Simulation summary

When the reaction O-H* + HfCpCl3 → O-Hf(C5H5)Cl2* + HCl (HfCpCl3 = trichloro(cyclopentadienyl)hafnium) on β-Si₃N₄(0001) surface terminated with 6.0 OH nm⁻² and 6.0 NH nm⁻² (1.50 nm² cell, gas at 10 Pa) is calculated with transition-state theory on HSE06-D3(BJ)//r2SCAN+rVV10 (remark: r2SCAN+rVV10 missed its lab check on sticking probabilities; includes a surface proton's move; the slab has a lower form), the log10 of the net rate per site in s⁻¹, ignoring competing reactions (150 °C) is 0.5, the log10 of the net rate per site in s⁻¹, ignoring competing reactions (250 °C) is 0.2, the log10 of the net rate per site in s⁻¹, ignoring competing reactions (350 °C) is -0.1 and the log10 of the net rate per site in s⁻¹, ignoring competing reactions (450 °C) is -0.3. We ran transition-state theory on r2SCAN+rVV10 on the reaction O-H* + RuO4 → O-RuO3(OH)* at a full inhibitor layer of pivalic acid (bound by tBuCOOH + OH* → C5H9O2* + H2O; 2.8 per nm²) on a-SiO₂ (4.1 OH/nm²) (1.45 nm² cell, gas at 10 Pa) (remark: not checked against measurements; one patch of a glass that a learned potential made; the product can fall back, so it assumes a further step that takes 1 s; the slab has a lower form; with estimated vibrations) and found that its log10 of the net rate per site in s⁻¹, ignoring competing reactions (150 °C) is -21.2, its log10 of the net rate per site in s⁻¹, ignoring competing reactions (250 °C) is -19.4 and its log10 of the net rate per site in s⁻¹, ignoring competing reactions (350 °C) is -18.2. We ran transition-state theory on r2SCAN+rVV10 on the reaction Ru(EtCp)2 → C14H17Ru* + H* (by C-H scission; Ru(EtCp)2 = bis(ethylcyclopentadienyl)ruthenium) at a full inhibitor layer of bis(dimethylamino)dimethylsilane (bound by SiMe2(NMe2)2 → SiC6H17N2* + ½ H2; 2.0 per nm²) on Mo (110), bare (1.54 nm² cell, gas at 10 Pa) (remark: not checked against measurements; an unconfirmed saddle; assumes that the H is carried off; the inhibitors move aside, over an unknown barrier; with estimated vibrations) and found that its log10 of the net rate per site in s⁻¹, ignoring competing reactions (150 °C) is -2.3, its log10 of the net rate per site in s⁻¹, ignoring competing reactions (250 °C) is -2.1 and its log10 of the net rate per site in s⁻¹, ignoring competing reactions (350 °C) is -2.0. We ran transition-state theory on rev-vdW-DF2//r2SCAN+rVV10 on the reaction Hf(MeCp)2Me(OMe) → C14H19HfO* + H* (by C-H scission; Hf(MeCp)2Me(OMe) = methoxo(methyl)bis(methylcyclopentadienyl)hafnium) at a full inhibitor layer of pyridine (bound by pyridine → pyridine*; 2.5 per nm²) on Ru (0001), bare (1.57 nm² cell, gas at 10 Pa) (remark: not checked against measurements; assumes that the H is carried off; the inhibitors move aside, over an unknown barrier; with estimated vibrations) and found that its log10 of the net rate per site in s⁻¹, ignoring competing reactions (150 °C) is -9.9, its log10 of the net rate per site in s⁻¹, ignoring competing reactions (250 °C) is -8.9 and its log10 of the net rate per site in s⁻¹, ignoring competing reactions (350 °C) is -8.1. We ran transition-state theory on r2SCAN+rVV10 on the reaction [C5H4N]* + HfCp(NMe2)3 → NMe2* + [C5H4N]Hf(C5H5)(NMe2)2* (HfCp(NMe2)3 = (cyclopentadienyl)tris(dimethylamido)hafnium) at a full inhibitor layer of pyridine (bound by pyridine → C5H4N* + ½ H2; 4.7 per nm²) on Cu (111), bare (1.48 nm² cell, gas at 10 Pa) (remark: not checked against measurements; from a constrained structure, not a true saddle; the final products' energy is unknown; with estimated vibrations) and found that its log10 of the net rate per site in s⁻¹, ignoring competing reactions (150 °C) is -64.5, its log10 of the net rate per site in s⁻¹, ignoring competing reactions (250 °C) is -52.6 and its log10 of the net rate per site in s⁻¹, ignoring competing reactions (350 °C) is -44.6. When the reaction O-H* + Hf(NMe2)4 → O-Hf(NMe2)3* + HNMe2 (Hf(NMe2)4 = tetrakis(dimethylamido)hafnium) at a full inhibitor layer of 3-hexyne (bound by hexyne + H* → C6H11*; 2.5 per nm²), less one molecule per cell, on a-HfO₂ (6.7 OH/nm²) (1.19 nm² cell, gas at 10 Pa) is calculated with transition-state theory on HSE06-D3(BJ)//r2SCAN+rVV10 (remark: not checked against measurements; one patch of a glass that a learned potential made; with estimated vibrations), the log10 of the net rate per site in s⁻¹, ignoring competing reactions (150 °C) is 2.3, the log10 of the net rate per site in s⁻¹, ignoring competing reactions (250 °C) is 0.5 and the log10 of the net rate per site in s⁻¹, ignoring competing reactions (350 °C) is -0.7. We ran transition-state theory on ωB97M-V//r2SCAN+rVV10 on the reaction SiH3Cl → SiH3* + Cl* (opening one of the surface's Si-Si bonds) on Si(100)-2×1:Cl, with a single Cl on every dimer atom (1.18 nm² cell, gas at 10 Pa) (remark: r2SCAN+rVV10 missed its lab check on sticking probabilities; the product can fall back, so it assumes a further step that takes 1 s; with estimated vibrations) and found that its log10 of the net rate per site in s⁻¹, ignoring competing reactions (150 °C) is -33.2, its log10 of the net rate per site in s⁻¹, ignoring competing reactions (250 °C) is -27.3, its log10 of the net rate per site in s⁻¹, ignoring competing reactions (350 °C) is -24.8 and its log10 of the net rate per site in s⁻¹, ignoring competing reactions (450 °C) is -23.2. When the reaction C2H3O2* → CH3* + CO2 at a full inhibitor layer of acetic acid (bound by AcOH → C2H3O2* + ½ H2; 7.4 per nm²) on bare W(110) (1.48 nm² cell) is calculated with transition-state theory on optB88-vdW//r2SCAN+rVV10 (remark: r2SCAN+rVV10 missed its lab check on layers' densities and losses; a higher saddle may lie on the way; faster ways of decomposing weren't searched; the loss may only thin the layer; with estimated vibrations), the log10 of the net rate per site in s⁻¹, ignoring competing reactions (150 °C) is -25.8, the log10 of the net rate per site in s⁻¹, ignoring competing reactions (250 °C) is -18.3, the log10 of the net rate per site in s⁻¹, ignoring competing reactions (350 °C) is -13.2 and the log10 of the net rate per site in s⁻¹, ignoring competing reactions (450 °C) is -9.6. We ran transition-state theory on r2SCAN+rVV10 on the reaction O-H* + MoCl5 → O-MoCl4* + HCl at a full inhibitor layer of acetylacetone (enol) (bound by Hacac + OH* → C5H7O2* + H2O; 2.8 per nm²), less one molecule per cell, on Cu₂O(100) with 5.6 bridging OH/nm² (model of native copper oxide) (1.43 nm² cell, gas at 10 Pa) (remark: not checked against measurements; an unconfirmed saddle; with estimated vibrations) and found that its log10 of the net rate per site in s⁻¹, ignoring competing reactions (250 °C) is 3.7, its log10 of the net rate per site in s⁻¹, ignoring competing reactions (400 °C) is 4.1 and its log10 of the net rate per site in s⁻¹, ignoring competing reactions (550 °C) is 4.0. We ran transition-state theory on r2SCAN+rVV10 on the reaction [C2H5O]* + MoO2Cl2 → Cl* + [C2H5O]MoO2Cl at a full inhibitor layer of ethanol (bound by EtOH + OH* → C2H5O* + H2O; 5.4 per nm²) on a-Al₂O₃ (7.2 OH/nm²) (1.11 nm² cell, gas at 10 Pa) (remark: not checked against measurements; an unconfirmed saddle; one patch of a glass that a learned potential made; the separated products may be too high; the slab has a lower form; with estimated vibrations) and found that its log10 of the net rate per site in s⁻¹, ignoring competing reactions (250 °C) is 3.4, its log10 of the net rate per site in s⁻¹, ignoring competing reactions (400 °C) is 2.4 and its log10 of the net rate per site in s⁻¹, ignoring competing reactions (550 °C) is 1.8. We ran transition-state theory on optB88-vdW//r2SCAN+rVV10 on the reaction SiH2I2 → SiH2I* + I* at a full inhibitor layer of aniline (bound by aniline → C6H6N* + ½ H2; 4.5 per nm²), less one molecule per cell, on bare TiN(100) (1.78 nm² cell, gas at 10 Pa) (remark: not checked against measurements; an unconfirmed saddle; the product can fall back, so it assumes a further step that takes 1 s; with estimated vibrations) and found that its log10 of the net rate per site in s⁻¹, ignoring competing reactions (250 °C) is -5.6, its log10 of the net rate per site in s⁻¹, ignoring competing reactions (400 °C) is -7.2 and its log10 of the net rate per site in s⁻¹, ignoring competing reactions (550 °C) is -8.2. When the reaction [C6H5N]H* + Hf(NMe2)4 → [C6H5N]Hf(NMe2)3* + HNMe2 (Hf(NMe2)4 = tetrakis(dimethylamido)hafnium) at a full inhibitor layer of aniline (bound by aniline + OH* → C6H6N* + H2O; 2.3 per nm²), less one molecule per cell, on hydroxylated monoclinic ZrO₂(1̄11) facet bearing 4.5 bridging OH groups per square nanometer (1.33 nm² cell, gas at 10 Pa) is calculated with transition-state theory on r2SCAN+rVV10 (remark: not checked against measurements; from a constrained structure, not a true saddle; the top may be a constrained point on the way into the layer; with estimated vibrations), the log10 of the net rate per site in s⁻¹, ignoring competing reactions (150 °C) is 2.5, the log10 of the net rate per site in s⁻¹, ignoring competing reactions (250 °C) is 0.5 and the log10 of the net rate per site in s⁻¹, ignoring competing reactions (350 °C) is -0.8. We ran transition-state theory on r2SCAN+rVV10 on the reaction O-[C3H9Si]* + MoO2Cl2 → O-MoOCl2(O[C3H9Si])* at a full inhibitor layer of (dimethylamino)trimethylsilane (bound by SiMe3(NMe2) + H* → SiC3H9* + C2H7N; 3.4 per nm²), less one molecule per cell, on a-TiO₂ (4.1 OH/nm²) (1.46 nm² cell, gas at 10 Pa) (remark: not checked against measurements; one patch of a glass that a learned potential made; the product can fall back, so it assumes a further step that takes 1 s; with estimated vibrations) and found that its log10 of the net rate per site in s⁻¹, ignoring competing reactions (250 °C) is -8.7, its log10 of the net rate per site in s⁻¹, ignoring competing reactions (400 °C) is -7.9 and its log10 of the net rate per site in s⁻¹, ignoring competing reactions (550 °C) is -9.0.